At the rev-vdW-DF2 level, the band of the Zr-O stretch of O bonded to Hf and Zr (mixed with the skeletal bend at Hf bonded to five O; skeletal bend at Zr bonded to three Cl and two O; one mode per cell) at the reacting site after the step Hf-O-H* + ZrCl4 → Hf-O-ZrCl3* + HCl (earlier: HfCl4 binds at O-H and loses Cl as HCl, then H2O replaces the grafted group's Cl with OH, releasing HCl (three times)) on Q³ α-cristobalite SiO2(101) surface (4.9 SiOH nm⁻²) (1.6 nm² cell) (remark: such values missed their lab check in r2SCAN+rVV10; the product may have lower forms; less sure, as it couples to atoms that were held) shows a ν̃_harm of 606 1/cm.
According to rev-vdW-DF2, the band of the antisymmetric C-H stretch of CH3 bonded to Si (2 modes per cell) at the reacting site after the step SiH3CH3(g) → SiH2CH3* + H* (at an adatom and the nearest rest atom (bare Si and bare Si)) on clean Si(111)-2×2 with adatoms (1.5 nm² cell) (remark: the product may have lower forms) has a harmonic vibrational frequency (intensity-weighted average) of 3011 1/cm.
According to r2SCAN+rVV10, the band of the antisymmetric N-H stretch of hydrogen-bonded NH2 bonded to Si (one mode per cell) at the reacting site after the step N-H* + HfCp(NMe2)3 → N-Hf(C5H5)(NMe2)2* + HNMe2 on β-Si3N4(0001) with NH2 and NH coverages of 6.0 and 6.0 nm⁻² (1.5 nm² cell) (remark: such values missed their lab check in r2SCAN+rVV10; the product may have lower forms) has a ν̃_harm of 3560 1/cm and a ν̃_harm with H replaced by ²H of 2620 1/cm.